| crystal | symmetry | case | method | remark | migration energy E_m at ΔV/V_0 = -1.5% (hydrostatic) [eV] | migration energy E_m at ΔV/V_0 = +1.5% (hydrostatic) [eV] | activation energy for migration in the most favorable orientation, (001) biaxial strain of -2% [eV] | activation energy for migration in the most favorable orientation, (001) biaxial strain of +2% [eV] | lowest migration barrier over all orientations with uniaxial stress along [110] giving -1% strain [eV] | lowest migration barrier over all orientations with uniaxial stress along [110] giving +1% strain [eV] |
|---|---|---|---|---|---|---|---|---|---|---|
| zinc-blende ZnSe | F-43m | F migration by the interstitial mechanism, path: the lowest for long-range travel, charge -1 | r²SCAN | not checked against measurements | 1.245 | 1.263 | 1.174 | 1.164 | 1.228 | 1.192 |
| MgO | Fm-3m | S migration by the vacancy mechanism, path: the lowest for long-range travel, on O's site, paired with a vacancy of O, charge 0 | r²SCAN | a rival form or path lies close; a doubtful electronic state; not checked against measurements | 5.118 | 4.860 | 5.028 | 4.556 | 4.977 | 4.782 |